Computed values

the gas-phase reaction AlH3(N(CH3)3) → AlH2(N(CH3)3) + H was studied in PBE0-D3(BJ) (remark: not checked against measurements), where its reaction enthalpy at 298 K equals 349.4 kJ/mol and its reaction entropy at 298 K and 1 bar equals 126 J/(mol K).